Calculations on YRhZn2 in Cmcm with DFT (r2SCAN) yield a mean atomic volume of 17.8 Å3/atom.
With DFT (r2SCAN), we obtain for Ir6RuMn2 in P-1 a mean atomic volume of 13.9 Å3/atom.